Within r²SCAN, an H atom (of a hydroxyl; nearest O at 0.981 and 1.80 Å; its O has In at 2.08 Å (which has 6 O), In at 2.16 Å (5 O)) at interstitial H (charge -1; as a hydroxyl; nearest metals Ga at 2.4 Å, Ga at 2.4 Å, In at 2.6 Å, In at 2.7 Å and In at 2.9 Å) in amorphous InGaZnO4 (cooled at 3 K/ps) (remark: such values missed their lab check, which had only other elements; a learned potential made the glass; metals trap two of the electrons, and in HSE06 such forms are almost never as stable as charge +1) is found to have a quadrupole coupling C_Q of ²H of 0.236 MHz and a field-gradient asymmetry η of 0.08.